Computed values

RPBE on rescaled r2SCAN geometries gives TaAs (I41md) (remark: not checked against measurements) a bulk ballistic G/A along [11-1] (T = 300 K) of 0.0249 ×10¹⁵ S/m².

r²SCAN gives ZrN (Fm-3m) (remark: not checked against measurements) a bulk ballistic G/A along [1-21] (T = 300 K) of 1.13 ×10¹⁵ S/m².